Crystal, Space group, Case, Theory, Remark, Result
germanium-I, -, "complex formed by a substitutional Bi atom and a substitutional C atom (Bi_Ge–C_Ge), at the measured lattice, charge 0, spin 1/2, about C3v symmetry, nucleus: C with 3 Ge at 2.03 to 2.04 Å and 1 Bi at 2.56 Å, part of the defect and with the most spin", DD-PBE0 on HSE06 geometries, -, ¹³C isotropic hyperfine parameter a_iso 141 MHz; b(¹³C) (where A∥ = a + 2b) 25.1 MHz; Voronoi spin population of the atom 0.289 electrons
cubic diamond (carbon), -, "substitutional Au atom (Au_C), charge +2, spin 1/2, about C3v symmetry, nucleus: C with 4 C at 1.50 to 1.56 Å and 1 Au at 2.54 Å, 1.5 Å from the atom with the most spin, mean of 3 alike", PBEsol on HSE06 geometries, -, ¹³C isotropic hyperfine parameter a_iso -12.3 MHz; b(¹³C) (where A∥ = a + 2b) 1.78 MHz; Voronoi spin population of the atom 0.010 electrons
zinc-blende silicon carbide, -, "Pt on the Si site (Pt_Si), 3C polytype, charge 0, spin 1, about Cs symmetry, nucleus: C with 3 Si at 1.84 to 1.88 Å and 1 Pt at 2.05 Å, 2.05 Å from the atom with the most spin", r2SCAN on HSE06 geometries, the ground state is unsure; in a test radical the isotropic part was over 25% off the all-electron value, ¹³C isotropic hyperfine parameter a_iso 16.0 MHz; b(¹³C) (where A∥ = a + 2b) 8.63 MHz
wurtzite aluminum nitride, -, "complex formed by C on the N site and Li on the Al site (C_N–Li_Al), charge -2, spin 1/2, about C3v symmetry, nucleus: C with 3 Al at 1.89 Å and 1 Li at 2.21 Å, part of the defect and with the most spin", PBEsol on HSE06 geometries, -, ¹³C isotropic hyperfine parameter a_iso 43.1 MHz; b(¹³C) (where A∥ = a + 2b) 55.5 MHz; Voronoi spin population of the atom 0.642 electrons
monoclinic hafnium oxide, P2_1/c, "complex formed by C on the O site and La on the Hf site (C_O–La_Hf), charge +2, spin 1/2, on the O site with 3 Hf at a mean 2.08 Å, about C1 symmetry, nucleus: C with 2 O at 1.40 to 1.42 Å and 2 Hf at 2.37 to 2.47 Å, part of the defect and with the most spin", r2SCAN on HSE06 geometries, in a test radical the isotropic part was over 25% off the all-electron value, ¹³C isotropic hyperfine parameter a_iso 165 MHz; b(¹³C) (where A∥ = a + 2b) 70.4 MHz